DFT results

[transition-state theory on r2SCAN+rVV10] amorphous HfO₂ with 6.7 OH/nm², reaction O-H* + GaMe3 → O-GaMe2* + CH4 (GaMe3 = trimethylgallium) at a full inhibitor layer of (dimethylamino)trimethylsilane (bound by SiMe3(NMe2) + H* → SiC3H9* + C2H7N; 2.5 per nm²), less one molecule per cell,, in-plane cell area 1.19 nm², pressure of the gas 10 Pa (remark: not checked against measurements; one patch of a glass that a learned potential made; with estimated vibrations): lg(k_des/s⁻¹) for gaseous product desorption, T = 250 °C = 11.2, log10 of the reaction probability per impingement at T = 250 °C = -0.1
[transition-state theory on optB88-vdW//r2SCAN+rVV10] amorphous Al₂O₃ with 7.2 OH/nm², bis(acetylacetonato)dioxomolybdenum adsorbed on a full inhibitor layer of acetic acid (bound by AcOH + OH* → C2H3O2* + H2O; 5.4 per nm²), less one molecule per cell,, 1.11 nm² of surface per supercell (remark: not checked against measurements; one patch of a glass that a learned potential made; the reference layer relaxed to a lower form; the slab has a lower form; with estimated vibrations): Arrhenius activation energy of molecular desorption at 250 °C = 1.34 eV, decadic logarithm of the molecular desorption rate constant in s⁻¹ at 150 °C = 2.6, decadic logarithm of the molecular desorption rate constant in s⁻¹ at 250 °C = 5.7, decadic logarithm of the molecular desorption rate constant in s⁻¹ at 350 °C = 7.7
[transition-state theory on optB88-vdW//r2SCAN+rVV10] bare W(110), reaction Ta(NtBu)(NMe2)3 → C10H26N4Ta* + H* (by C-H scission; Ta(NtBu)(NMe2)3 = (tert-butylimido)tris(dimethylamido)tantalum) at a full inhibitor layer of butanethiol (bound by BuSH → C4H9S* + ½ H2; 6.1 per nm²), 1.48 nm² cell, gas at 10 Pa (remark: not checked against measurements; from a constrained structure, not a true saddle; the final products' energy is unknown; with estimated vibrations): log10(net TOF / s⁻¹) at 150 °C, without competing reactions = -72.5, log10(net TOF / s⁻¹) at 250 °C, without competing reactions = -60.0, log10(net TOF / s⁻¹) at 350 °C, without competing reactions = -51.4
[transition-state theory on ωB97M-V//r2SCAN+rVV10] amorphous SiO₂ with 4.1 OH/nm², dicarbonyl(methylcyclopentadienyl)(nitrosyl)molybdenum adsorbed on a full inhibitor layer of acetic acid (bound by AcOH + OH* → C2H3O2* + H2O; 3.4 per nm²), less one molecule per cell,, 1.45 nm² of surface per supercell (remark: not checked against measurements; one patch of a glass that a learned potential made; the slab has a lower form; with estimated vibrations): Arrhenius activation energy of molecular desorption at 250 °C = 0.75 eV, decadic logarithm of the molecular desorption rate constant in s⁻¹ at 150 °C = 8.9, decadic logarithm of the molecular desorption rate constant in s⁻¹ at 250 °C = 10.7, decadic logarithm of the molecular desorption rate constant in s⁻¹ at 350 °C = 11.8
[transition-state theory on rev-vdW-DF2//r2SCAN+rVV10] clean Mo(110), reaction AlCl3 → AlCl2* + Cl* at a full inhibitor layer of (dimethylamino)trimethylsilane (bound by SiMe3(NMe2) → SiC5H14N* + ½ H2; 2.0 per nm²), in-plane cell area 1.54 nm², pressure of the gas 10 Pa (remark: not checked against measurements; a higher saddle may lie on the way; the inhibitors move aside, over an unknown barrier; with estimated vibrations): log10 of the reaction probability per impingement at T = 250 °C = 0.0
[r2SCAN+rVV10] clean Cu(111), reaction [C6H6N]* + Hf(MeCp)2Me2 → Me* + [C6H6N]Hf(MeCp)2Me (Hf(MeCp)2Me2 = dimethylbis(methylcyclopentadienyl)hafnium) at a full inhibitor layer of aniline (bound by aniline → C6H6N* + ½ H2; 5.4 per nm²), 1.48 nm² of surface per supercell (remark: not checked against measurements; a surface atom is drawn up, over an unknown barrier; an inhibitor lifts off the surface, over an unknown barrier; an unconfirmed saddle): TS energy relative to separated reactants = 1.68 eV, energy barrier with respect to the adsorbed state = 2.20 eV
[optB88-vdW//r2SCAN+rVV10] bare (100) face of TiN, trihydrido(trimethylamine)aluminium adsorbed on a full inhibitor layer of aniline (bound by aniline → C6H6N* + ½ H2; 4.5 per nm²), 1.78 nm² of surface per supercell (remark: not checked against measurements; its electronic state is in doubt): energy of molecular adsorption, with negative values meaning bound = -0.45 eV
[transition-state theory on optB88-vdW//r2SCAN+rVV10] bare C54-TiSi2(001), H2O adsorbed on a full inhibitor layer of butanal (bound by butanal → C4H7O* + H*; 3.8 per nm²), 1.57 nm² cell, gas at 10 Pa (remark: r2SCAN+rVV10 missed its lab check on layers' densities and losses; the slab has a lower form): log10 of the equilibrium fractional coverage of the molecular (non-dissociated) precursor state at 250 °C, ignoring its reactions = -5.6
[transition-state theory on r2SCAN+rVV10] clean Co(0001), reaction HfCp2Cl2 → Hf(C5H5)2Cl* + Cl* (HfCp2Cl2 = dichlorobis(cyclopentadienyl)hafnium), in-plane cell area 0.84 nm², pressure of the gas 10 Pa (remark: this method missed its lab check on sticking probabilities; a higher saddle may lie on the way; crowded by its periodic images; the adsorbed molecule has a nearly broken bond; the product can fall back, so it assumes a further step that takes 1 s): log10(net TOF / s⁻¹) at 150 °C, without competing reactions = 2.7, log10(net TOF / s⁻¹) at 250 °C, without competing reactions = 2.2, log10(net TOF / s⁻¹) at 350 °C, without competing reactions = 1.7, log10(net TOF / s⁻¹) at 450 °C, without competing reactions = 0.1
[r2SCAN+rVV10] w-CoO(0001) with a bridging OH density of 5.7 × 10¹⁴ cm⁻² (Co native oxide model), reaction O-H* + HfCp(NMe2)3 → O-Hf(C5H5)(NMe2)2* + HNMe2 (HfCp(NMe2)3 = (cyclopentadienyl)tris(dimethylamido)hafnium), 1.40 nm² of surface per supercell: newly formed Hf-O bond length in the product = 1.90 Å
[r2SCAN+rVV10] amorphous Si3N4 with 4.3 NH2 and 4.3 NH per nm², reaction N-H* + HfCp(NMe2)3 → N-Hf(C5H5)(NMe2)2* + HNMe2 (HfCp(NMe2)3 = (cyclopentadienyl)tris(dimethylamido)hafnium) at a full inhibitor layer of octylphosphonic acid (bound by OctPO3H2 + NH2* → PC8H18O3* + NH3; 4.3 per nm²), 1.16 nm² cell (remark: not checked against measurements; from a constrained structure, not a true saddle; its edge-sharing tetrahedra may be unusually reactive; one patch of a glass that a learned potential made; other bonds change too; the slab has a lower form): TS energy relative to separated reactants = 13.73 eV, energy barrier with respect to the adsorbed state = 14.33 eV, change in transition-state energy on inhibition, inhibited minus uninhibited, most favourable site on each surface = 14.21 eV
[r2SCAN+rVV10] clean Ru(0001), reaction Ru(tmm)(CO)3 → C7H5O3Ru* + H* (by C-H scission; Ru(tmm)(CO)3 = tricarbonyl(trimethylenemethane)ruthenium) at a full inhibitor layer of diethyl disulfide (bound by Et2S2 → 2 C2H5S*; 2.5 per nm²), 1.57 nm² of surface per supercell (remark: not checked against measurements; the inhibitors move aside, over an unknown barrier): energy change of reaction from isolated reactants to adsorbed products = 0.12 eV
[r2SCAN+rVV10] OH-terminated a-MoO₃ (4.1 OH/nm²) as a model for molybdenum native oxide, reaction O-H* + Ru(tmm)(CO)3 → O-Ru(CO)3(tmm·H)* (Ru(tmm)(CO)3 = tricarbonyl(trimethylenemethane)ruthenium) at a full inhibitor layer of aniline (bound by aniline + OH* → C6H6N* + H2O; 2.7 per nm²), 1.46 nm² of surface per supercell (remark: not checked against measurements; a surface atom is drawn up, over an unknown barrier; from a constrained structure, not a true saddle; one patch of a glass that a learned potential made): TS energy relative to separated reactants = 0.67 eV, energy barrier with respect to the adsorbed state = 1.45 eV, change in transition-state energy on inhibition, inhibited minus uninhibited, most favourable site on each surface = 0.62 eV
[transition-state theory on r2SCAN+rVV10] amorphous TiO₂ with 4.1 OH/nm², reaction O-H* + Si(nPr)(OMe)3 → O-Si(nPr)(OMe)2* + MeOH (Si(nPr)(OMe)3 = trimethoxy(propyl)silane), in-plane cell area 1.46 nm², pressure of the gas 10 Pa (remark: this method missed its lab check on sticking probabilities; one patch of a glass that a learned potential made; the saddle covers only part of the step; the saddle may be that of another motion): log10(net TOF / s⁻¹) at 150 °C, without competing reactions = 3.7, log10(net TOF / s⁻¹) at 250 °C, without competing reactions = 2.4, log10(net TOF / s⁻¹) at 350 °C, without competing reactions = 1.4, log10(net TOF / s⁻¹) at 450 °C, without competing reactions = 0.7
[r2SCAN+rVV10] pristine cubic TaN(100), distorted, reaction Ru(acac)3 → Ru(acac)2* + acac* (Ru(acac)3 = tris(acetylacetonato)ruthenium), 1.54 nm² of surface per supercell (remark: this method missed its lab check on barriers; a structure isn't fully relaxed; from a constrained structure, not a true saddle; the ideal slab's distortion is peculiar to this cell): TS energy relative to separated reactants = -6.32 eV
[transition-state theory on rev-vdW-DF2//r2SCAN+rVV10] 4H-SiC(0001):H (one Si–H bond per topmost Si), reaction Si-H* + Hf(MeCp)2Me(OMe) → Si-OMe* + HfH(MeCp)2Me (Hf(MeCp)2Me(OMe) = methoxo(methyl)bis(methylcyclopentadienyl)hafnium), in-plane cell area 0.98 nm², pressure of the gas 10 Pa (remark: this method missed its lab check on sticking probabilities; a lower path may exist; on the hexagonally stacked one of this polytype's two terraces; with estimated vibrations): log10(net TOF / s⁻¹) at 150 °C, without competing reactions = -30.3, log10(net TOF / s⁻¹) at 250 °C, without competing reactions = -25.5, log10(net TOF / s⁻¹) at 350 °C, without competing reactions = -22.3, log10(net TOF / s⁻¹) at 450 °C, without competing reactions = -19.9